DFT results

| Compound | Space group | System | Theory | Remark | Result |
|---|---|---|---|---|---|
| LuAuGe | P63mc | +1.5% axial strain in the [11-20] direction | PBEsol+D3(BJ) | doubtful | density of states within about 0.2 eV of the Fermi energy 0.151 states/eV per atom |
| WMo2 | C2/m | shear strain of +1.8% between the [010] and [001] directions | DFT (PBEsol) | - | density of states within about 0.2 eV of the Fermi energy 0.546 states/eV per atom; E_strained − E_unstrained 2.496 meV per atom; σ_shear 2.775 GPa |